short-circuited Ru(0001)/HfO₂(111)/Ru(0001) capacitor with a polar Pca2_1 film, 6 cation planes thick, hcp Ru strained to fit the film, abrupt single-domain model, polarization counted from cubic fluorite, with 1/2 O added for each outermost cation at its top interface, polarized toward the top interface / RPBE on r2SCAN+rVV10 geometries (remark: not checked against measurements; includes any change in the interface's reconstruction) / energy of the oxidized interface relative to the stoichiometric one (uncorrected, referenced to O₂ at 0 K) -2.63 eV per O added
a shorted capacitor of polar (Pca21) HfO2 (001) between Mo(110) electrodes, 8 cation planes thick, bcc Mo strained to fit the film, abrupt single-domain model, polarization counted from cubic fluorite, with 1/2 O added for each outermost cation at its top interface, polarized toward the top interface / PBEsol on r2SCAN+rVV10 geometries (remark: not checked against measurements; includes any change in the interface's reconstruction) / energy of the oxidized interface relative to the stoichiometric one (uncorrected, referenced to O₂ at 0 K) -4.06 eV per O added
w-Al₀.₆₇Sc₀.₃₃N(0001) capacitor (Mo(110) electrodes, shorted, V = 0), 8 cation planes thick, ordered alloy with zigzag chains of the rarer cation, bcc Mo strained to fit the film, single domain, with 1/3 O added for each outermost cation at its top interface, polarized toward the top interface / RPBE on r2SCAN+rVV10 geometries (remark: not checked against measurements; an interface reacted; includes any change in the interface's reconstruction) / energy of the oxidized interface relative to the stoichiometric one (uncorrected, referenced to O₂ at 0 K) -3.81 eV per O added
TiN/o-Hf₀.₅Zr₀.₅O₂/TiN stack in short circuit ((001)-oriented Pca2_1 film, N-terminated (111) electrodes), 8 cation planes thick, ordered alloy, rock-salt TiN strained to fit the film, abrupt single-domain model, polarization counted from cubic fluorite, with 1 O added for each outermost cation at its top interface, polarized away from the top interface / LDA on r2SCAN+rVV10 geometries (remark: not checked against measurements; an electrode reconstructed; an electrode reconstructed in the reference capacitor; includes any change in the interface's reconstruction) / energy of the oxidized interface relative to the stoichiometric one (uncorrected, referenced to O₂ at 0 K) -2.77 eV per O added